crystal	system	theory	remark	internuclear distance of the oxygen-hafnium bond [Å]	d(O–Hf_ads) [Å]	H···A hydrogen-bond length (accepted from O) [Å]
hydroxyl-covered monoclinic HfO2(-111) with OH densities of 2.3 nm⁻² (terminal) and 2.3 nm⁻² (bridging)	surface O atom (bonded to Hf, and to Hf of the adsorbate; accepting an H bond from O; 0.1 Å above the adsorbate-free surface's top heavy atom) beside the adsorbed product of the step O-Hf(OtBu)3* + H2O → O-Hf(OH)(OtBu)2* + tBuOH (earlier: Hf(OtBu)4 binds at O-H and loses OtBu as tBuOH), adsorbed at a surface density of 0.76 × 10¹⁴ per cm²	r2SCAN+rVV10	the product may have lower forms	2.04	1.91	2.06